gaseous MnCp(CO)(N2), name: carbonyl(cyclopentadienyl)(dinitrogen)manganese
functional: ωB97X-D3(BJ)
remark: a ground state's spin is unsure
min. Mn-C distance (centre to ligand): 1.807 Å
longest center-to-ligand Mn–C distance: 2.198 Å
Mn–N distance (center to ligand): 1.925 Å
∠(C–Mn–Cp_cent): 126 °
carbon–manganese–nitrogen angle: 101 °
Cp–Mn–N bond angle: 133 °